{"compound": "bare Ru(0001)", "system": "Ru atom (in C14H17Ru; bonded to 10 C) of the adsorbed product of the step Ru(EtCp)2 → C14H17Ru* + H* (Ru(EtCp)2 dissociates at a C-H bond of an ethyl's CH3), coverage 0.99 per nm²", "method": "r2SCAN ΔSCF on r2SCAN+rVV10 geometries", "remark": "its lab check passed, but had no case like this; the product may have lower forms; a charge-transfer final state, so the main line may lie higher; less sure for a transition metal in a compound", "Fermi-referenced Ru 3d5/2 XPS binding energy calibrated to a single measured peak [eV]": 280.44, "binding energy offset of the ruthenium 3d5/2 photoemission peak from the substrate's own peak [eV]": 0.44, "final-state relaxation term in BE(Ru 3d5/2) − BE(substrate Ru 3d5/2) [eV]": 0.84}
{"compound": "pristine RuAl(110)", "system": "surface Ru atom (bonded to H, 6 Al and 4 Ru; level with the adsorbate-free surface's top heavy atom) beside intact adsorbed SiH3(NiPr2), coverage 1.00 per nm²", "method": "r2SCAN ΔSCF on r2SCAN+rVV10 geometries", "remark": "its lab check passed, but had no case like this; its calibration, in a metal, may not carry over; at best metastable, as a reacted form is lower", "Fermi-referenced Ru 3d5/2 XPS binding energy calibrated to a single measured peak [eV]": 278.62}